Zn3HgSSeTe2 (Fmm2) by hybrid DFT (HSE06) (remark: doubtful: it includes the strain energy of another functional's geometry) -> mixing enthalpy with respect to P-4m2 Zn4SSeTe2 and P-4m2 Hg4SSeTe2 6.247 meV/atom